Computed values

Hf₂ZrS₄Te₂ (space group C2/m)
functional: PET-OMAD-S+D3(BJ) (machine-learned potential)
compression modulus: 40 GPa

MnCoNi₆ (space group P4/mmm)
functional: PET-OMat-S (machine-learned potential)
compression modulus: 181 GPa

Mn₂NiZn (space group P4/mmm)
functional: PET-OMat-S (machine-learned potential)
compression modulus: 136 GPa

Mg₂SiGeO₆ (space group Cm)
functional: rigid-ion Morse (force field)
compression modulus: 133 GPa